Computed values

When the ligand transfer F* + Hhfac → hfac* + HF, which hands hfac to the added Zn atom (originally bonded to 5 F) on (110) ZnF$_2$ with one additional ZnF$_2$ unit (1.65 nm² surface cell) is calculated with r²SCAN+rVV10, the new oxygen–zinc bond length in the product is 1.93 Å.
When the reaction in which peracetic acid oxidizes the Si–Ge bond of the SiGe model cluster Si(GeH$_3$)(OH)F–GeH$_3$ in water (extra explicit H2O: 3, etchant: 1 mol/L, reaction type: multistep oxidation) is calculated with LC-ωPBE-D3(BJ)/SMD//B3LYP-D4 (remark: this method missed its lab check; the change with temperature is unreliable; ωB97M-V's barriers for Ge and SiGe are far above those from measured etch rates), the log10 k (Eyring, per bond, k in s⁻¹, 80 °C, 1 M etchant) is -1.2.
We ran ωB97M-V/SMD//B3LYP-D4 with no outer waters on the aqueous conversion of [Sc(NO3)(OH)(H2O)4]⁺ (distorted pentagonal bipyramidal, singlet, ligand bound by 2 O) to [Sc(NO3)(OH)(H2O)5]⁺ (dodecahedral, singlet, ligand bound by 2 O) (balanced by liquid water; ligand, in any protonation state: nitrate) (remark: not checked against measurements) and found that its ΔG°(25 °C) is 15.1 kJ/mol.
When the reaction SiF4(g) → SiF3* + F* (dissociative adsorption; SiF3 goes to the C atom and F to the Si atom) at an atom of a step's edge and the lower terrace's nearest (bare C and bare Si) on stepped (0001) surface of 4H-SiC (bilayer step height), all other surface sites capped by H (2.62 nm² surface cell) is calculated with r²SCAN+rVV10, the interatomic distance of the newly created Si-C bond in the reaction product is 1.87 Å and the interatomic distance of the newly created F-Si bond in the reaction product is 1.61 Å.